Calculated properties

Compound	Case	Method	Remark	Result
Zr2Al2O7 (amorphous)	reaction Al-O + HCl → Al-Cl + H-O of one molecule with one Al-O bond, at one 1.83 Å bond picked for a low product, with the attacked Al bonded to 5 O, and the leaving O to 2 Al and 1 Zr at angles of 111° and 127° to the bond, before the molecule comes	r2SCAN+rVV10	a learned potential made the glass	net atomic charge on the attacked Al (Bader) 2.50 e; q_Bader(leaving O) -1.53 e
amorphous Al3O3N	reaction Al-N + NH3 → Al-NH2 + H-N of one molecule with one Al-N bond, at one 1.91 Å bond picked as typical, with the attacked Al bonded to 1 O and 3 N, and the leaving N to 4 Al at angles of 87°, 113° and 114° to the bond, at the transition state	r2SCAN+rVV10	a learned potential made the glass; other bonds change too; the attacked bond doesn't fully break	net atomic charge on the attacked Al (Bader) 2.44 e; q_Bader(leaving N) -2.18 e; Bader charge q of the N from the incoming molecule -1.56 e; AIM charge on the hydrogen atom being transferred 0.41 e
amorphous LaAlO3	reaction Al-O + NH3 → Al-NH2 + H-O of one molecule with one Al-O bond, at one 1.78 Å bond picked for a low transition state, with the attacked Al bonded to 4 O, and the leaving O to 2 Al and 2 La at angles of 99°, 109° and 136° to the bond, at the transition state	r2SCAN+rVV10	a learned potential made the glass; other bonds change too	net atomic charge on the attacked Al (Bader) 2.49 e; q_Bader(leaving O) -1.48 e; Bader charge q of the N from the incoming molecule -1.43 e; AIM charge on the hydrogen atom being transferred 0.58 e
amorphous MgAl2O4	reaction Al-O + HF → Al-F + H-O of one molecule with one Al-O bond, at one 1.76 Å bond picked for a low transition state, with the attacked Al bonded to 4 O, and the leaving O to 2 Al and 1 Mg at angles of 109° and 151° to the bond, at the transition state	r2SCAN+rVV10	a learned potential made the glass; other bonds change too; the attacked bond doesn't fully break; a higher saddle may lie on the way	net atomic charge on the attacked Al (Bader) 2.49 e; q_Bader(leaving O) -1.58 e; Bader charge q of the F from the incoming molecule -0.85 e; AIM charge on the hydrogen atom being transferred 0.68 e
amorphous Al2SiO5	reaction Al-O + H2 → Al-H + H-O of one molecule with one Al-O bond, at one 1.87 Å bond picked as typical, with the attacked Al bonded to 5 O, and the leaving O to 4 Al at angles of 84°, 123° and 138° to the bond, before the molecule comes	r2SCAN+rVV10	a learned potential made the glass	net atomic charge on the attacked Al (Bader) 2.51 e; q_Bader(leaving O) -1.68 e
HfAl2O5 (amorphous)	reaction Al-O + HCl → Al-Cl + H-O of one molecule with one Al-O bond, for one 1.85 Å Al–O linkage taken as typical, its attacked Al starting with 4 bonds to O and its outgoing O with 3 to Al at 119° and 121° to the linkage, once the molecule has reacted	r2SCAN+rVV10	a learned potential made the glass; other bonds change too; the molecule falls apart with no barrier	net atomic charge on the attacked Al (Bader) 2.49 e; q_Bader(leaving O) -1.53 e; Bader charge q of the Cl from the incoming molecule -0.84 e; AIM charge on the hydrogen atom being transferred 0.65 e